DFT results

At the r2SCAN meta-GGA level, Sc2HfGaC (P4/mmm) shows a L* (CIELAB colour) of 76, a CIE a* of 1, a colour coordinate b* of -4 and a colour coordinate C* (CIELAB) of 4.

According to r2SCAN+rVV10, Ba3Pt4Sb4 (Immm) has a L* (CIELAB colour) of 73, a CIE a* of 6, a colour coordinate b* of 7 and a colour coordinate C* (CIELAB) of 9.

According to r2SCAN meta-GGA, Y3Ir2Au (P4/mmm) has a L* (CIELAB colour) of 74, a CIE a* of 8, a colour coordinate b* of 16 and a colour coordinate C* (CIELAB) of 18.

At the r2SCAN meta-GGA level, Sr2Al2Ge2P (C2/m) shows a L* (CIELAB colour) of 70, a CIE a* of 2, a colour coordinate b* of -4 and a colour coordinate C* (CIELAB) of 5.

At the r2SCAN meta-GGA level, Mg5Rh6Te (Cmmm) shows a L* (CIELAB colour) of 79, a CIE a* of 1, a colour coordinate b* of 2 and a colour coordinate C* (CIELAB) of 2.

According to r2SCAN meta-GGA, Ca2MgGeN (P4/mmm) has a L* (CIELAB colour) of 60, a CIE a* of 6, a colour coordinate b* of -7 and a colour coordinate C* (CIELAB) of 9.

According to r2SCAN meta-GGA, Y5In6 (Immm) has a L* (CIELAB colour) of 79, a CIE a* of -1, a colour coordinate b* of -3 and a colour coordinate C* (CIELAB) of 3.

According to r2SCAN+rVV10, CaInSb (Cmcm) has a L* (CIELAB colour) of 73, a CIE a* of -3, a colour coordinate b* of -6 and a colour coordinate C* (CIELAB) of 7.